Calculated properties

Compound  Symmetry  Case  Functional  Remark  Result
Σ99 (7 7 10)[1-10] symmetric tilt grain boundary in bcc Ta  -  -  r²SCAN  not checked against measurements; may depend on the cell's size  ideal work of separation 4.62 J m⁻²
tetragonal (P42/nmc) ZrO2 with N on 3.12% of the anion sites and compensating vacancies on 1.56% of the O sites  -  stress-free, Zr32O61N2 cell  r²SCAN  not checked against measurements  smallest of the three pseudocubic lattice parameters 5.096 Å; pseudocubic lattice parameter b<sub>pc</sub>, with a<sub>pc</sub> ≤ b<sub>pc</sub> ≤ c<sub>pc</sub> 5.101 Å; longest pseudocubic lattice parameter 5.206 Å
AlMe3 adsorbed on AlN(0001), with OH on three in four of the top Al atoms and H2O on the rest  -  undissociated, 1.00 molecules/nm²  ωB97M-V//r2SCAN+rVV10  not checked against measurements; the slab has an unscreened polarization field; counts from the monomer, though the vapour can be largely dimers; the surface is metastable, as it has a lower form  ΔE<sub>ads</sub> (negative means binding) -1.30 eV
bare W(110) surface  -  reaction HfCp(NMe2)3 → C11H22HfN3* + H* (by C-H scission; HfCp(NMe2)3 = (cyclopentadienyl)tris(dimethylamido)hafnium) at a full inhibitor layer of C6H6 (bound by C6H6 → C6H5* + ½ H2; 2.7 per nm²), supercell area 1.48 nm², p<sub>gas</sub> = 10 Pa  transition-state theory on r2SCAN+rVV10  not checked against measurements; with estimated vibrations  activation energy for reaction out of the adsorbed state from the Arrhenius equation at 250 °C 1.40 eV; log10(A / s⁻¹) for the reaction from the adsorbed state at 250 °C 8.2; base-10 logarithm of the unimolecular rate constant from the adsorbed state in s⁻¹ at 250 °C -5.3; log10 of the probability of reaction per gas-surface collision at 250 °C -16.7
bis(bis(trimethylsilyl)amido)germanium adsorbed on bare Cu(111)  -  undissociated, 0.67 molecules/nm²  vdW-DF2  the same calculation in r2SCAN+rVV10 missed its lab check  ΔE<sub>ads</sub> (negative means binding) -0.78 eV
Si  Fd-3m  slip by 1/2[1-10] on (111), in the shuffle set, with 10×10²⁰ free electrons per cm³  r²SCAN  not checked against measurements  γ<sub>us</sub> (normal relaxation only) 1580 mJ/m²; position of the unstable stacking fault as a fraction of the slip vector (normal relaxation only) 0.5; ideal shear strength (atoms relaxed only normal to the slip plane) 13.04 GPa
aqueous conversion of [Ru(HO2)2(H2O)4]²⁺ (octahedral, singlet, ligand bound by 2 O, protonated at O ×2) to [Ru(HO2)2(H2O)4]²⁺ (octahedral, triplet, ligand bound by 2 O, protonated at O ×2)  -  ligand, in any protonation state: peroxide  PBE0-D3(BJ)/SMD//B3LYP-D4 with no outer waters  not checked against measurements  standard ΔG at 25 °C 13.3 kJ mol⁻¹
amorphous Al<sub>2</sub>O<sub>3</sub> with 7.2×10¹⁴ OH/cm²  -  reaction [C5H7O2]* + WCl5 → Cl* + [C5H7O2]WCl4 at a full inhibitor layer of acetylacetone (enol) (bound by Hacac + OH* → C5H7O2* + H2O; 3.6 per nm²), supercell area 1.11 nm², p<sub>gas</sub> = 10 Pa  transition-state theory on optB88-vdW//r2SCAN+rVV10  not checked against measurements; from a constrained structure, not a true saddle; one patch of a glass that a learned potential made; the slab has a lower form; the true top may be higher; with estimated vibrations  log10(net TOF / s⁻¹) at 250 °C, without competing reactions -22.9; log10(net TOF / s⁻¹) at 400 °C, without competing reactions -18.0; log10(net TOF / s⁻¹) at 550 °C, without competing reactions -14.8
CCCC on Mo(321)  -  -  r2SCAN+rVV10//rev-vdW-DF2  the same calculation in rev-vdW-DF2 missed its lab check  formation energy relative to CH<sub>4</sub>(g) and H<sub>2</sub>(g) 4.87 eV
OH-terminated a-MoO<sub>3</sub> (4.1 OH/nm²) as a model for molybdenum native oxide  -  tricarbonyl(trimethylenemethane)ruthenium adsorbed, supercell area 1.46 nm², p<sub>gas</sub> = 10 Pa  transition-state theory on HSE06-D3(BJ)//r2SCAN+rVV10  not checked against measurements; one patch of a glass that a learned potential made  log10 θ<sub>mol</sub>,eq (fractional, non-reactive) at 250 °C -7.3
interstitial H atom in the vicinity of the a-HfO<sub>2</sub>/a-InGaZnO<sub>4</sub> interface  -  5.4 Å into the amorphous InGaZnO4 from interface 2, bonded to 1 O at charge +1, bonded to 1 O at charge -1, Fermi level at the VBM of amorphous InGaZnO4, against H2 molecules  r²SCAN  one site in one model; the H stays a proton, with its electrons on the stack's own atoms; not checked against measurements  defect formation energy in charge state 0 0.65 eV; defect formation energy in charge state -1 2.15 eV
Pd adatom on Pd<sub>2</sub>Si(10-10) (Fe<sub>2</sub>P prototype, Pd/Si termination)  -  bulk-truncated surface, most stable termination  r²SCAN  not checked against measurements; a lower path may exist; the crystal distorts easily, so it may depend on the cell  imaginary frequency of the transition state across [001] (absolute value) 1.9 THz
Al-doped m-ZrO<sub>2</sub> (P21/c, 12.5% cation substitution, charge-compensating vacancies at 3.12% of O sites, dopants sequentially filling neighboring cation planes normal to the polar-phase b axis)  -  σ = 0, Zr<sub>28</sub>Al<sub>4</sub>O<sub>62</sub> supercell  HSE06  not checked against measurements  smallest of the three pseudocubic lattice parameters 5.122 Å; pseudocubic lattice parameter b<sub>pc</sub>, with a<sub>pc</sub> ≤ b<sub>pc</sub> ≤ c<sub>pc</sub> 5.143 Å; longest pseudocubic lattice parameter 5.320 Å
InGaZnO<sub>4</sub> in the amorphous state  -  O atom (bonded to 2 In and 1 Ga; to 2 In and 2 Ga without the defect; 3.30 Å from the defect) at an O vacancy holding one H (charge -1; as H on metal; the missing O was bonded to 1 Ga and 3 Zn; nearest metals Zn at 1.8 Å, Zn at 1.9 Å, Zn at 2.0 Å, Ga at 3.0 Å and In at 3.3 Å)  HSE06 on r2SCAN geometries  such values missed their lab check; a learned potential made the glass; it may ionize in a larger cell; metals trap two of the electrons, and in HSE06 such forms are almost never as stable as charge +1  ¹⁷O quadrupole coupling C_Q (eQV_zz/h) 4.57 MHz
Ni–Ga pair (neutral atoms, isolated)  -  lowest electronic state found, relative to the separated-atom limit  scalar-relativistic r2SCAN  not checked against measurements  interatomic potential energy U(r) at r = 2 Å -1.826 eV
gas-phase reaction BMe2Et → BMe2 + Et  -  -  r2SCAN-D4//PBE0-D3(BJ)  not checked against measurements  enthalpy of bond dissociation at 298 K 381.4 kJ mol⁻¹